Calculated properties

ZrVS$_4$ (Pc), point defect $\mathrm{Bi_{S}}$ (site 3 of 4), 1 in 16
functional: DFT-r2SCAN
density of states within about 0.4 eV of the Fermi energy: 0.273 states/eV per atom
spin polarization around the Fermi energy: 68.96 %
net spin magnetisation per cell: 7.011 Bohr magnetons
largest atomic spin magnetic moment: 1.844 Bohr magnetons